Computed values

PBEsol on r2SCAN+rVV10 geometries predicts that a shorted capacitor of wurtzite Al0.67Sc0.33N (0001) between Ti-ended TiN(111) electrodes (8 cation planes thick, ordered alloy with zigzag chains of the rarer cation, at -2% biaxial strain, rock-salt TiN strained to fit the film, abrupt single-domain model) (remark: not checked against measurements; the electrode is strained by up to 7.5%) has an out-of-plane electric field E_z inside the film (negative if antiparallel to P) of 6.1 MV/cm.

scalar-relativistic MP2 predicts that the iodine–xenon neutral-atom pair in isolation (lowest electronic state found, relative to the separate atoms) (remark: not checked against measurements) has an energy relative to the separated atoms at R = 1.4 Å of 82.38 eV, an energy relative to the separated atoms at R = 1.5 Å of 58.94 eV, an energy relative to the separated atoms at R = 1.6 Å of 42.26 eV, an energy relative to the separated atoms at R = 1.8 Å of 22.22 eV, an energy relative to the separated atoms at R = 2 Å of 11.72 eV and an energy relative to the separated atoms at R = 2.2 Å of 5.989 eV.

RPBE//r2SCAN+rVV10 gives the etch step (*Si)2(*SiH)SiH + H2O(g) + NH3(g) → (*Si)2(*SiH)Si(OH) + H2(g) + NH3(g) (H2O replacing H, with NH3 as the proton's relay) on dimer-reconstructed Si(100)-(2×1) surface with each dimer atom capped by one H (1.18 nm² cell) (remark: r2SCAN+rVV10 missed its lab check on barriers; the saddle may be that of another motion) a barrier height measured from the adsorbed state of 0.81 eV, a transition-state energy relative to the separated reactants of 0.84 eV, a reverse barrier from the adsorbed products of 0.99 eV and an overall barrier including desorption (largest rise from any state to a later one) of 0.88 eV.

HISS predicts that a peroxide-type STH defect (q = +2) in a-InGaZnO (In/Ga/Zn = 2/1/1) (on atoms within a few Å of an O site at the top of the valence band, originally bonded to Zn at 1.90 Å, Ga at 1.97 Å, In at 2.05 Å) (remark: a learned potential made the glass; not checked against measurements, and a related check on crystals missed; a single hole may be bound too weakly; one site in one model) has an effective correlation energy U_eff of -0.76 eV.

optB88-vdW//rev-vdW-DF2 gives the bond-breaking step that turns adsorbed CH₃N(CH₃)CH₂CHN(CH₂)CH₃ into adsorbed CH₃N(CH₃)CH₂CHN(CH)CH₃ plus hydrogen adatom on Al/Co-terminated CoAl(110) (remark: not checked against measurements) an energy change of the surface reaction, each species adsorbed on its own of -0.35 eV.

transition-state theory on rev-vdW-DF2//r2SCAN+rVV10 predicts that the reaction [C2F3O2]* + HfCl4 → Cl* + [C2F3O2]HfCl3* at a full inhibitor layer of CF3COOH (bound by CF3COOH → C2O2F3* + ½ H2; 6.3 per nm²) on clean (0001) surface of ruthenium (1.57 nm² cell, gas at 10 Pa) (remark: not checked against measurements; a higher saddle may lie on the way; from a constrained structure, not a true saddle; with estimated vibrations) has a log10(r_net / s⁻¹) per site at 150 °C, competing reactions neglected of -25.9, a log10(r_net / s⁻¹) per site at 250 °C, competing reactions neglected of -21.1 and a log10(r_net / s⁻¹) per site at 350 °C, competing reactions neglected of -17.8.

LDA gives monoclinic (P21/c) Hf0.5Zr0.5O2 with Mg on 3.12% of the cation sites and compensating vacancies on 1.56% of the O sites (clamped to the polar phase's (111) plane at 0% biaxial strain, in its own lowest orientation, one quasi-random Zr16Hf15MgO63 cell) (remark: not checked against measurements; the monoclinic phase is strongly distorted) a calculated E_gap (counting any defect levels) of 3.92 eV.

PBEsol ΔSCF on r2SCAN geometries predicts that the Y_{Ge} defect in diamond-cubic germanium (at the measured lattice, charge +1, atom: Ge with 4 Ge at 2.44 to 2.63 Å and 1 Y at 2.89 Å, 2.9 Å from the defect) (remark: such values missed their lab check; one k-point can split like atoms by about 0.3 eV; less sure, as charge may have moved towards the hole) has a Ge 2p core-electron binding energy shift (ΔCEBE) relative to the pristine lattice of 0.21 eV.

HSE06 + Boltzmann transport with a constant mean free path predicts that ReNbSi (No. 189) (r2SCAN structure) (remark: the same calculation in r2SCAN missed its lab check; so anisotropic that a polycrystal's value can lie far from the mean) has an ordinary R_H at 295 K (H ∥ a, low-field limit, negative if electron-like) of -2.75 ×10⁻¹⁰ m³/C, an ordinary part of the weak-field Hall coefficient at 295 K for H//c (R_H < 0 if electron-like) of -1.90 ×10⁻¹⁰ m³/C and a directionally averaged low-field Hall coefficient R_0 at T = 295 K of -2.47 ×10⁻¹⁰ m³/C.

HISS + transition-state theory with a kT/h prefactor gives an O dangling bond (backed by one Si) near the interface of SiO2 on Si(001) (3.8 Å into the amorphous SiO2 from interface 1, total charge 0, reaction: O-H → bare O + H on a nearby anion) (remark: one path at one site in one model; a route with other bond changes is lower; not checked against measurements) a log10 of the zero-point-energy-corrected forward reaction frequency in Hz (s⁻¹) at 125 °C of -20.6, a log10 of the zero-point-energy-corrected forward reaction frequency in Hz (s⁻¹) at 400 °C of -6.7, a log10 of the ZPE-corrected reverse rate constant in s⁻¹ at 125 °C of 11.0 and a log10 of the ZPE-corrected reverse rate constant in s⁻¹ at 400 °C of 12.0.

B3LYP-D4/C-PCM predicts that Si(OH)₃-OSO₂OH in water (before any attack on the bond shown by the dash) has a Si–O distance to the leaving group of 1.697 Å.

RPBE on r2SCAN+rVV10 geometries gives one Bi atom on unsupported monolayer h-BN with a four-atom pore (one N and its three neighbours missing) (remark: the same calculation in r2SCAN+rVV10 missed its lab check) an E_b at the lowest-energy site, relative to the free atom (positive = bound) of 4.37 eV, an energy at the top of the pass-through barrier, relative to the atom far from the sheet of -4.07 eV, a most favourable site energy, adatom on the perfect sheet taken as zero of -4.48 eV and an energy difference between the penetration transition state and an adatom on the pristine sheet, positive if the transition state is higher of -4.19 eV.

ωB97M(2)//PBE0-D3(BJ) predicts that the gas-phase reaction [B(NHMe)3]2 → 2 B(NHMe)3 (remark: not checked against measurements; the dimer is a loose pair) has a heat of dissociation at 298 K of 15.1 kJ mol⁻¹.

r2SCAN on r2SCAN+rVV10 geometries gives the reaction Hf-O + H2O → Hf-OH + H-O of one molecule with one Hf-O bond in amorphous phase of HfSiO₄ (at one 2.01 Å bond picked for a low transition state, with the attacked Hf bonded to 6 O, and the leaving O to 1 Si and 1 Hf at an angle of 103° to the bond) (remark: not checked against measurements; a learned potential made the glass; other bonds change too; the search is unsure in glasses with a metal) a ΔE(free molecule + empty glass → pre-reaction complex) of -0.59 eV.

r2SCAN predicts that an In atom (neighbours O at 2.13, 2.16, 2.18 and 2.24 Å; nearest metal Zn at 3.23 Å; 1.96 Å from the defect) with the most spin in its sphere at an O vacancy (charge +1; the missing O was bonded to 2 In and 2 Zn; nearest metals Zn at 1.9 Å, In at 2.0 Å, In at 2.5 Å, Zn at 3.0 Å and Ga at 3.4 Å) in amorphous mixed oxide of indium, gallium and zinc in the atomic proportions 1:1:2 (remark: a learned potential made the glass; this form is never the stable one in HSE06) has a s contribution to the local spin moment in the PAW sphere of 0.099 electrons, a p-projected spin density integrated over the atomic PAW sphere of 0.075 electrons and a n_d↑ − n_d↓ in the atom's PAW sphere of 0.009 electrons.

LAK on r2SCAN geometries predicts that an O atom (bonded to 1 In, 1 Ga and 1 Zn; 3.12 Å from the defect) at an O vacancy (charge 0; the missing O was bonded to 1 In, 1 Ga and 1 Zn; nearest metals Zn at 1.5 Å, Ga at 1.6 Å, In at 2.5 Å, Ga at 3.1 Å and Ga at 3.1 Å) in amorphous mixed oxide of indium, gallium and zinc in the atomic proportions 1:3:2 (remark: such values missed their lab check; a learned potential made the glass) has a ¹⁷O quadrupole coupling constant (C_Q) of 4.40 MHz.